Within r2SCAN+rVV10, a surface Ta atom (bonded to 5 N, and to Cl of the adsorbate; 0.7 Å below the adsorbate-free surface's top heavy atom; one of 2 alike) beside intact adsorbed ZrCl4 on clean, distorted cubic TaN(100) surface (coverage 0.65 × 10¹⁴ cm⁻²) (remark: the thin slab distorts; the surface is metastable, as it has a lower form) is found to have a shortest Ta-N bond distance of 2.14 angstrom, a longest Ta–N bond length of 2.31 angstrom and a d(Ta–Cl_ads) of 2.54 angstrom.